the (10-10) wurtzite magnesium sulfide surface (13.9 Å slab) was studied in WC (remark: doubtful: it includes the strain energy of another functional's geometry), where its specific surface energy equals 0.65 J m⁻².
Within DFT (r2SCAN), the (001) orthorhombic NbPS surface (space group Immm) (18.0 Å slab) (remark: doubtful: it includes the strain energy of another functional's geometry) is found to have a specific surface energy of 1.36 J m⁻².
the (111) L12 Pd3Sn surface (6.9 Å slab) was studied in DFT (PBEsol), where its specific surface energy equals 1.38 J m⁻².
the (001) monoclinic PdAuSn6Bi2 surface (space group P2) (11.7 Å slab) was studied in DFT-LDA (remark: doubtful: it includes the strain energy of another functional's geometry), where its specific surface energy equals 0.55 J m⁻².